cubic gallium phosphide, Au_Ga defect, lowest-energy configuration for each charge state by DD-r2SCAN (remark: not checked against measurements) → isotropic principal value of the elastic dipole (positive if it expands the crystal) (charge -2, Fermi level at the valence band top) 2.0 eV
zinc-blende gallium antimonide (No. 216), gallium-site vanadium, lowest-energy configuration for each charge state by HSE (remark: not checked against measurements) → isotropic principal value of the elastic dipole (positive if it expands the crystal) (charge 0) 1.1 eV